Simulation summary

Within WC, the Hf-Au compound Hf₃Au₅ (P4/mmm, No. 123) is found to have a density of states within about 0.2 eV of the Fermi energy of 0.535 states/eV per atom.
the Nb-Cu-Al compound Nb₅CuAl₄ (P4/mmm, No. 123) was studied in BEEF-vdW, where its volume equals 17 Å³/atom.